Crystal	Symmetry	Method	Result
HgTcO4F	C2/m	r2SCAN+rVV10	average Bader volume of Hg 18.8 Å3; average Bader volume of Tc 11.1 Å3; average Bader volume of O 16.8 Å3; average Bader volume of F 16.7 Å3
AgScCr2O8·2H2O	P-1	DFT-r2SCAN	average Bader volume of Ag 18.5 Å3; average Bader volume of Sc 8.4 Å3; average Bader volume of Cr 7.1 Å3; average Bader volume of O 15.3 Å3; average Bader volume of H 1.6 Å3
VO5As	Pna21	DFT-r2SCAN	average Bader volume of V 6.3 Å3; average Bader volume of As 8.0 Å3; average Bader volume of O 15.5 Å3
LaCuAuGa2	Imm2	DFT-r2SCAN	average Bader volume of La 22.2 Å3; average Bader volume of Cu 15.9 Å3; average Bader volume of Au 24.1 Å3; average Bader volume of Ga 18.1 Å3
Sc3RuIn	Fmmm	DFT-r2SCAN	average Bader volume of Sc 13.2 Å3; average Bader volume of Ru 31.5 Å3; average Bader volume of In 35.4 Å3
Mo3W2V	Cmmm	DFT-r2SCAN	average Bader volume of V 10.4 Å3; average Bader volume of W 17.3 Å3; average Bader volume of Mo 15.6 Å3
Cu2AsF6	C2/c	r2SCAN+U+rVV10	average Bader volume of Cu 10.8 Å3; average Bader volume of As 14.3 Å3; average Bader volume of F 13.8 Å3
PdPtTe4	P2/m	r2SCAN+rVV10	average Bader volume of Pd 18.5 Å3; average Bader volume of Pt 20.9 Å3; average Bader volume of Te 27.2 Å3
AgSc2	Pnma	DFT-r2SCAN	average Bader volume of Sc 13.9 Å3; average Bader volume of Ag 37.4 Å3
Pt4Ca2GeSb3	P-4m2	DFT-r2SCAN	average Bader volume of Ca 14.7 Å3; average Bader volume of Pt 25.5 Å3; average Bader volume of Ge 18.3 Å3; average Bader volume of Sb 22.4 Å3
Y2BaF8	I-42m	DFT-r2SCAN	average Bader volume of Ba 26.0 Å3; average Bader volume of Y 12.6 Å3; average Bader volume of F 17.7 Å3
Cu6Ni6Sr	Immm	DFT-r2SCAN	average Bader volume of Sr 15.6 Å3; average Bader volume of Ni 12.4 Å3; average Bader volume of Cu 12.3 Å3
Pt5WV4	P4/mmm	DFT-r2SCAN	average Bader volume of V 10.0 Å3; average Bader volume of W 13.3 Å3; average Bader volume of Pt 18.4 Å3
Bi2Ag4O5	Pnna	DFT-r2SCAN	average Bader volume of Ag 18.9 Å3; average Bader volume of Bi 21.4 Å3; average Bader volume of O 12.7 Å3
C15H10Cl3HgN3O	P-1	r2SCAN+rVV10	average Bader volume of Hg 23.8 Å3; average Bader volume of C 9.4 Å3; average Bader volume of O 16.7 Å3; average Bader volume of N 14.2 Å3; average Bader volume of H 5.8 Å3; average Bader volume of Cl 31.1 Å3
C2H5AgN2O5	P21	r2SCAN+rVV10	average Bader volume of Ag 18.9 Å3; average Bader volume of C 5.9 Å3; average Bader volume of O 14.1 Å3; average Bader volume of N 8.8 Å3; average Bader volume of H 3.4 Å3
YKGe2O6	C2/c	DFT-r2SCAN	average Bader volume of K 18.0 Å3; average Bader volume of Y 12.5 Å3; average Bader volume of Ge 8.0 Å3; average Bader volume of O 16.2 Å3
Cu3SrS3	R-3	DFT-r2SCAN	average Bader volume of Sr 18.1 Å3; average Bader volume of Cu 13.2 Å3; average Bader volume of S 25.2 Å3
CuPt2La2	Immm	DFT-r2SCAN	average Bader volume of La 21.9 Å3; average Bader volume of Pt 25.0 Å3; average Bader volume of Cu 17.5 Å3
MgTc2O8	P-3m1	r2SCAN+rVV10	average Bader volume of Mg 4.6 Å3; average Bader volume of Tc 10.8 Å3; average Bader volume of O 17.4 Å3
Pt4FeW	P4/mmm	DFT-r2SCAN	average Bader volume of W 12.8 Å3; average Bader volume of Fe 9.6 Å3; average Bader volume of Pt 16.7 Å3
SrGe7N10	Pc	DFT-r2SCAN	average Bader volume of Sr 21.9 Å3; average Bader volume of Ge 8.9 Å3; average Bader volume of N 16.6 Å3
LaCuZn2	F-43m	DFT-r2SCAN	average Bader volume of La 21.2 Å3; average Bader volume of Cu 18.5 Å3; average Bader volume of Zn 18.7 Å3
Pt2BaSe3	P41212	r2SCAN+rVV10	average Bader volume of Ba 29.4 Å3; average Bader volume of Pt 24.0 Å3; average Bader volume of Se 27.6 Å3